When GaAuSr in P-6m2, No. 187 is calculated with r2SCAN, the L* value is 82, the a* value is 5, the color parameter b* is 3 and the chroma (C*$_{ab}$) is 6.

When SnPt$_9$Mg$_2$ in P4/mmm, No. 123 is calculated with r2SCAN, the L* value is 85, the a* value is -4, the color parameter b* is 2 and the chroma (C*$_{ab}$) is 4.

When Ca2InGa3Al4 in P-4m2 is calculated with r2SCAN, the L* value is 81, the a* value is 2, the color parameter b* is -5 and the chroma (C*$_{ab}$) is 5.

We ran r2SCAN on InZnTiHf in P4mm, No. 99 and found that its L* value is 76, its a* value is 1, its color parameter b* is 2 and its chroma (C*$_{ab}$) is 3.

When ordered W$_{0.25}$Mo$_{0.75}$ in Immm, No. 71 is calculated with r2SCAN, the L* value is 81, the a* value is 1, the color parameter b* is -1 and the chroma (C*$_{ab}$) is 1.

When Ga$_2$RhY in Cmcm, No. 63 is calculated with r2SCAN, the L* value is 77, the a* value is 4, the color parameter b* is 5 and the chroma (C*$_{ab}$) is 6.

We ran r2SCAN on Au$_3$GeBi in Imma, No. 74 and found that its L* value is 83, its a* value is -1, its color parameter b* is 2 and its chroma (C*$_{ab}$) is 2.

We ran r²SCAN+rVV10 on CrMnS$_4$ in C2/m, No. 12 and found that its L* value is 65, its a* value is 2, its color parameter b* is -4 and its chroma (C*$_{ab}$) is 4.

We ran r2SCAN on RhMgYSi$_2$ in C2/m, No. 12 and found that its L* value is 75, its a* value is -2, its color parameter b* is 1 and its chroma (C*$_{ab}$) is 2.

We ran r2SCAN on GaCuIrCa$_2$ in Imm2, No. 44 and found that its L* value is 76, its a* value is -1, its color parameter b* is 4 and its chroma (C*$_{ab}$) is 4.

We ran r2SCAN on TaGeAs in P4/nmm, No. 129 and found that its L* value is 75, its a* value is 1, its color parameter b* is -2 and its chroma (C*$_{ab}$) is 2.

We ran r2SCAN on In$_3$Fe$_2$Hf$_3$ in P-62m, No. 189 and found that its L* value is 76, its a* value is 5, its color parameter b* is -1 and its chroma (C*$_{ab}$) is 5.

We ran r2SCAN on Ga$_4$AgCu$_3$La$_2$ in P-4m2, No. 115 and found that its L* value is 79, its a* value is 1, its color parameter b* is 5 and its chroma (C*$_{ab}$) is 5.

When BaSrPd3P3 in #71 is calculated with r2SCAN, the L* value is 66, the a* value is 3, the color parameter b* is -1 and the chroma (C*$_{ab}$) is 3.

We ran r2SCAN on Ga$_2$ZnAuRh$_4$ in P4/mmm, No. 123 and found that its L* value is 79, its a* value is -1, its color parameter b* is 2 and its chroma (C*$_{ab}$) is 2.

When BiAlPd$_2$ in P4/mmm, No. 123 is calculated with r2SCAN, the L* value is 83, the a* value is -3, the color parameter b* is 1 and the chroma (C*$_{ab}$) is 3.